Computed values

compound  symmetry  system  theory  result
Sr2GeTe4  P21/m, #11  -  r²SCAN+rVV10  crystallographic density D_x 5.17 g/cm³
Ra2LaIrO6  Fm-3m, #225  -  r2SCAN  interband part of Im ε(ω) at a photon energy of 0.5 eV 1.7; interband part of Im ε(ω) at a photon energy of 0.75 eV 0.22; interband part of Im ε(ω) at a photon energy of 1 eV 0.03; interband part of Im ε(ω) at a photon energy of 1.25 eV 0.00; interband part of Im ε(ω) at a photon energy of 1.5 eV 0.00; interband part of Im ε(ω) at a photon energy of 2 eV 0.64
YSc2Cu  Cmcm  -  r2SCAN  ΔH_f -0.12 eV per atom
ThSc2  R-3m, #166  -  r2SCAN  interband part of Im ε(ω) at a photon energy of 0.5 eV 88; interband part of Im ε(ω) at a photon energy of 0.75 eV 54; interband part of Im ε(ω) at a photon energy of 1 eV 46; interband part of Im ε(ω) at a photon energy of 1.25 eV 38; interband part of Im ε(ω) at a photon energy of 1.5 eV 30; interband part of Im ε(ω) at a photon energy of 2 eV 31
LaInSn6  P4/mmm, #123  recoil-free γ-ray resonance absorption by tin-119  r2SCAN  mean IS (vs. CaSnO3 or SnO2) 2.63 mm/s
BiCm3O3  C2/m, #12  -  r²SCAN shifted to the HSE06 gap  index of refraction at 589 nm for light polarized almost perpendicular to the ac-plane 3.33; RI at 589 nm (vibration direction 14° from a) 3.42; principal refractive index at 589 nm (axis inclined 42° to c) 4.29
Rb3TlO2  Pmmn  -  r²SCAN+rVV10  stiffness coefficient c44 11.7 GPa; stiffness coefficient c55 6.5 GPa; stiffness coefficient c66 9.6 GPa
ordered NiTe0.5Se0.5  R3m, #160  -  HSE06  calculated electronic band gap 0.00 eV